Calculated properties

compound, method, remark, bond dissociation energy at 0 K [eV]
the gas-phase dissociation Sb(tBu)Cl2 → Sb(tBu)Cl + Cl, CCSD(T)//ωB97X-D3(BJ), not checked against measurements, 3.48